Li2HfF6 (lithium hexafluorohafnate) (P-31m, No. 162), native F interstitial by DD-RSH-CAM -> double donor level (+2/+1) above E_v 1.21 eV, double donor level (+2/+1) below E_c 12.91 eV, donor level (+1/0) above E_v 3.31 eV, donor level (+1/0) below E_c 10.81 eV, acceptor level (0/−1) above E_v 5.35 eV, acceptor level (0/−1) below E_c 8.77 eV
ordered Sc0.25Al0.75N (Cm, No. 8), Sc-site Zr by r2SCAN with HSE06 band edges (remark: further charges may be stable) -> number of unpaired spins in charge state +1 0.00, number of unpaired spins in charge state 0 1
Fe0.5Mn0.5Al6 (Cmcm, No. 63), randomly mixed alloy by r2SCAN meta-GGA -> average magnitude of the local Fe spin moment (atomic spheres) 0.45 μB, average magnitude of the local Mn spin moment (atomic spheres) 1.29 μB
ordered Hf0.5Zr0.5O2 (Pc, No. 7), La–Ta defect pair (La_Zr–Ta_Hf), long-range-ordered alloy by r2SCAN meta-GGA (remark: the host may rearrange around La_Zr–Ta_Hf(+2); the host may rearrange around La_Zr(+1)) -> binding energy of the complex (La_Zr^+1 + Ta_Hf^+1 → (La_Zr-Ta_Hf)^+2, > 0 is attractive) 0.04 eV
4H-aluminium nitride, native Al interstitial by r2SCAN with HSE06 band edges (remark: further charges may be stable) -> transition level (+3/+1) above E_v 4.08 eV, transition level (+3/+1) below E_c 1.23 eV
Cu2MgTiS4 (I-42m, No. 121), S vacancy by r2SCAN with HSE06 band edges -> number of unpaired spins in charge state +2 0.00, number of unpaired spins in charge state +1 1, number of unpaired spins in charge state 0 0.00, number of unpaired spins in charge state -1 1
wurtz-kesterite CZSiS, antisite Si on the Zn sublattice by HSE06 hybrid DFT (remark: further charges may be stable) -> transition level (+2/0) above E_v 1.24 eV, transition level (+2/0) below E_c 1.81 eV, transition level (0/−2) above E_v 2.57 eV, transition level (0/−2) below E_c 0.49 eV, triple acceptor level (−2/−3) above E_v 2.80 eV, triple acceptor level (−2/−3) below E_c 0.25 eV
La3Ga2Sn3 (Cmcm), (111) surface, ending in GaSn over LaSn by r2SCAN meta-GGA -> electron work function 3.92 eV
MgS2O7 (magnesium disulfate) (P-1, No. 2), native O interstitial by DD-RSH-CAM -> double acceptor level (−1/−2) above E_v 5.43 eV, double acceptor level (−1/−2) below E_c 6.01 eV
BaTiOF4 (Pbcm), (001) surface, ending in half a plane of OF2 over BaTiF2, from the bulk band edges by HSE06 hybrid DFT -> IP 9.23 eV
Bi3GaS6 (Cmc2_1, No. 36), H at an interstitial site, Δμ at the growth limit of lowest defect ΔH_f by r2SCAN+rVV10 with HSE06 band edges -> E_form (E_F at midgap) 0.61 eV
monoclinic hafnium dioxide, Ca–Ti defect pair (Ca_Hf–Ti_Hf) by PBE0 (remark: the host may rearrange around Ca_Hf–Ti_Hf(0); the host may rearrange around Ca_Hf(0)) -> binding energy of the complex (Ca_Hf^0 + Ti_Hf^0 → (Ca_Hf-Ti_Hf)^0, > 0 is attractive) 0.45 eV
GaP3O9 (P21/c), (010) surface, ending in O over PO, from the bulk band edges by r2SCAN meta-GGA -> conduction band minimum below the vacuum level 3.56 eV
CsSb(PO4)2(0001) slab (P-3, No. 147), terminated by half a plane of Cs over O, from the bulk band edges by r2SCAN meta-GGA -> conduction band minimum below the vacuum level 1.68 eV
β-gallia, neutral O vacancy (on the site with bonds of Ga 1.87, Ga 2.01, Ga 2.08, Ga 2.08 Å), neutral by CCSD(T) embedded in RPA+ (remark: this method missed its lab check) -> formation energy referenced to half an isolated O2 molecule 5.56 eV
Pb2Ti3O8 (C2/m, No. 12), vacancy-mediated O self-diffusion, ion charge: -2, path: the easiest that leads in all three directions by r2SCAN+rVV10 on a learned potential's paths -> energy barrier for 3D migration 2.21 eV
TlSmSe2(0001) slab (R-3m, No. 166), terminated by half a plane of Tl over Se by r2SCAN+rVV10 -> surface energy σ 0.33 J m-2
MgO (Fm-3m), Li on Mg's site next to interstitial H by HSE06 hybrid DFT -> binding energy of the complex (Li_Mg^-1 + H_i^+1 → (Li_Mg-H_i)^0, > 0 is attractive) 1.23 eV, binding energy of the complex (Li_Mg^-1 + H_i^-1 → (Li_Mg-H_i)^-2, > 0 is attractive) -0.31 eV
Nb5Se8 (C2/m) by r2SCAN+rVV10 -> bulk interlayer spacing 13.02 Å, distance of closest approach between atoms of different layers 3.58 Å
Ag3SbF12(1 -1 0) slab (P-1, No. 2), terminated by F over F and F by r2SCAN meta-GGA -> change in distance of the outermost F atoms from the slab midplane on relaxation 0.00 Å
3R-tungsten(IV) selenide, native W interstitial by r2SCAN+rVV10 with HSE06 band edges (remark: further charges may be stable) -> double donor level (+2/+1) above E_v 0.39 eV, double donor level (+2/+1) below E_c 1.16 eV, donor level (+1/0) above E_v 0.88 eV, donor level (+1/0) below E_c 0.66 eV
Ca9Sn3O2(01-12) slab (P-3m1, No. 164), terminated by half a plane of Ca over Ca3Sn3O2, from the bulk band edges by HSE06 hybrid DFT -> IP 2.14 eV
columbite-type NiV2O6 (Pbcn), (110) surface, ending in O over O and NiV, from the bulk band edges by r2SCAN+U -> IP 8.30 eV
Ca4Al2Si2O11(1 0 0) slab (C2, No. 5), terminated by half a plane of O over Ca by r2SCAN meta-GGA -> surface energy σ 1.45 J m-2